First-principles data

r2SCAN meta-GGA gives Ge2Sb2Se2Te3 [Cm] (+1.5% biaxial strain parallel to (100)) a strain energy of 5.853 meV/atom and a direction-averaged in-plane stress σ_ip (positive for tension) of 1.456 GPa.